Computed values

| formula | space group | system | theory | remark | smallest-magnitude principal value of the ²⁷Al hyperfine tensor [MHz] | aluminum-27 A-tensor principal value ranked second by magnitude [MHz] | aluminum-27 A-tensor principal value with the largest magnitude [MHz] |
|---|---|---|---|---|---|---|---|
| alpha-Al2O3 | R-3c | C on O's site next to F on O's site, charge 0, spin 1/2, about C1 symmetry, nucleus: Al with 4 O at 1.79 to 1.98 Å and 1 C at 1.93 Å, 1.93 Å from the atom with the most spin | HSE06 | the isotropic part lacks core polarization | 30.7 | 31.2 | 45.5 |
| 2H-AlN | - | V<sub>Al</sub>–Zn<sub>Al</sub> center, charge 0, spin 1, about Cs symmetry, nucleus: Al with 4 N at 1.87 to 1.88 Å, 5.11 Å from the atom with the most spin, mean of 2 alike | HSE06 | the ground state is unsure; may be spin-contaminated; the isotropic part lacks core polarization | -13.2 | -14.8 | -15.6 |